formula & symmetry & case & theory & remark & result \\
\hline
cubic GaTi$_{7}$N$_{2}$ & Fm$\bar{3}$m & - & MS1 & - & ΔH$_{f}$ -0.89 eV atom⁻¹ \\
hexagonal Zn$_{4}$LaBa & P6/mmm & - & HSE12s & - & volume per atom 26.7 A^3/atom \\
Zr2N2Te & P63/mmc & at 15 GPa & r²SCAN & - & volume per atom 15.3 A^3/atom \\
rhombohedral IrV$_{2}$C & R3m & - & HSE06 & - & lowest zone-center optical phonon frequency (negative if imaginary) 133.3 cm^-1 \\
ScGe & Cmcm & +1.5% shear strain between [001] and [100] & HSE06 & - & lowest zone-center optical phonon frequency (negative if imaginary) 115.7 cm^-1 \\
tetragonal Mn$_{5}$SbTe$_{2}$ & I4/mmm & - & rVV10 & without LO-TO splitting & highest Γ-point phonon frequency 278 cm^-1 \\
hexagonal ordered Al$_{0.75}$Ga$_{0.25}$N & P6$_{3}$mc & - & r²SCAN & - & volume per atom 10.6 A^3/atom \\
monoclinic Al$_{2}$Ag$_{2}$SSe$_{3}$ & C2 & under uniaxial strain of +1.2% in the [100] direction & LDA & - & volume per atom 22.6 A^3/atom \\
rhombohedral AlSc$_{5}$YN$_{7}$ & R3m & uniaxial strain ∥ [1$\bar{1}$00]: -3%, transverse dimensions constant & r²SCAN & - & lowest zone-center optical phonon frequency (negative if imaginary) 89.29 cm^-1 \\
rhombohedral ScCdAsS & R3m & - & PET-MAD-S 1.6 (machine-learned potential) & - & shear modulus (VRH average) 12.75 GPa; Hill-averaged Young's modulus 35.58 GPa; second-order elastic constant C$_{11}$ 73.71 GPa; second-order elastic constant C$_{12}$ 47.57 GPa; second-order elastic constant C$_{13}$ 44.83 GPa; second-order elastic constant C$_{33}$ 91.44 GPa \\
hexagonal SnGaZr$_{4}$C$_{2}$ & P$\bar{6}$m2 & - & HSE03 & - & volume per atom 17.4 A^3/atom \\
SrCaAuP & F-43m & - & HSE06 & - & calculated direct band gap 1.002 eV \\